First-principles data

Formula	System	Method	Remark	Result
a-In-Ga-O (cation ratio In:Ga = 1:5)	O atom (bonded to 2 In and 1 Ga; 3.66 Å from the defect) at interstitial H (charge -1; as a hydroxyl; nearest metals Ga at 2.3 Å, Ga at 2.6 Å, In at 2.7 Å, Ga at 2.8 Å and Ga at 3.1 Å)	LAK on r2SCAN geometries	such values missed their lab check; a learned potential made the glass; metals trap two of the electrons, and in HSE06 such forms are almost never as stable as charge +1	¹⁷O quadrupole coupling constant (C_Q) 3.88 MHz
a-In-Ga-O (cation ratio In:Ga = 1:2)	O atom (bonded to 1 In and 2 Ga at 1.86 to 2.09 Å) (the higher in coupling of 2 such), pristine, quenched model 8	r2SCAN meta-GGA	such values missed their lab check; a learned potential made the glass	¹⁷O quadrupole coupling constant (C_Q) 4.82 MHz; EFG asymmetry parameter η 0.62